Computed values

TiNi4Cu [F-43m] | HSE06 | DOS near EF (about ±0.4 eV): 0.425 states/eV per atom
PbAl2ZrO6 [No. 164] | HSE06 | unit-cell parameter a: 3.463 Å | c lattice constant: 11.73 Å | density: 6.115 g/cm3 | mean nearest-neighbor separation: 1.925 Å | min. internuclear distance: 1.691 Å
Y6MnSn2 [No. 189] | PBEsol | B0: 57 GPa
BaZnInGa2 [No. 44] | LDA | DOS near EF (about ±0.2 eV): 0.383 states/eV per atom
Ca3Cu2Al7 [C2/m], (100) surface, 13.5 Å film | r2SCAN | surface energy γ: 1.1 J m⁻²
FrCsTeCl6 [No. 216] | PBEsol | electron effective mass: 0.63 m_0
Sr2CrNbO6 [No. 12], neutral interstitial O (O_{i}), pure-element reservoirs, 30-atom supercell | r2SCAN+rVV10 (remark: not the ground state; doubtful: it includes the strain energy of another functional's geometry) | formation energy E_f: 1.5 eV
RbCrSe2 [No. 166] | PET-OMat-S (machine-learned potential) | V/N: 25 A^3/atom
Ta5Nb3C8 [P4/mmm] | r2SCAN | unit-cell parameter a: 6.320 Å | c lattice constant: 4.470 Å
delafossite CuAlO2 [R-3m], Pt substituting for Al, 1 in 16 | r2SCAN+rVV10 | calculated largest energy gap near the Fermi level: 1.195 eV | calculated energy gap between occupied and unoccupied states: 0.000 eV
SrAgTaS4 [No. 11], (0 0 1) facet, 7.7 Å thick film | r2SCAN | surface energy γ: 0.4 J m⁻²
KCaBrI2 [P21/m] | r2SCAN | unit-cell parameter a: 8.966 Å | b: 4.642 Å | c lattice constant: 10.26 Å | density: 3.273 g/cm3 | mean nearest-neighbor separation: 3.026 Å | lattice parameter β (conventional cell): 101.2 deg
Sn3Si2C [Cm] | PBEsol | optical reflectivity at a wavelength of 589 nm: 67.63 % | n at 589 nm: 3.104 | Im(ñ) at 589 nm: 4.638 | n at 193 nm: 0.897 | Im(ñ) at 193 nm: 2.194
La2Ir4CuGa3 [No. 115], neutral vacant Ga site (VGa) (4-fold site), pure-element reservoirs, 30-atom supercell | r2SCAN | formation energy E_f: 2.8 eV
Co5Ni2 [No. 12], (0 0 1) facet, 5.4 Å thick film | PBEsol | work function Φ: 4.4 eV
Ag4Au4Sn [No. 44] | vdW-DF2 | ΔHf: 0.0 eV/atom